First-principles data

Al_4 on α-cristobalite SiO2(101) with 4.9 F/nm², most stable cluster geometry obtained, surface reaction not included by DFT (PBEsol) (remark: the same calculation in r2SCAN+rVV10 missed its lab check; rests on an intact structure that is metastable against reacting with the surface) → Eb/n relative to isolated adatoms (positive = attractive) 1.60 eV, ΔE for detaching one adatom to infinite separation on the surface 2.28 eV, energy per metal atom referenced to the bulk phase of the metal 2.05 eV, energy released per atom on forming the adsorbed cluster from free gas-phase atoms (positive if exothermic) 1.76 eV, energy to split into supported clusters of 2 and 2 atoms 3.28 eV
Ga1 In1 O4 Zn1 (R3m), substitutional phosphorus impurity at the oxygen site, ordered structure, O site coordinated by 3 Ga and 1 Zn, +1 charge state, P relaxed off-center, electron-phonon scattering neglected, defect concentration 1×10²⁰ cm⁻³ by r2SCAN + T-matrix and Boltzmann transport (remark: this method missed its lab check on dopants that give free carriers; the defect's scattering is probably a little low; the real, disordered material conducts heat much less well) → average rate of phonon scattering by defects at 0.5 THz 0.039 ns⁻¹, average rate of phonon scattering by defects at 1 THz 0.80 ns⁻¹, average rate of phonon scattering by defects at 1.5 THz 5.9 ns⁻¹, average rate of phonon scattering by defects at 2 THz 43 ns⁻¹, average rate of phonon scattering by defects at 3 THz 73 ns⁻¹, average rate of phonon scattering by defects at 4 THz 110 ns⁻¹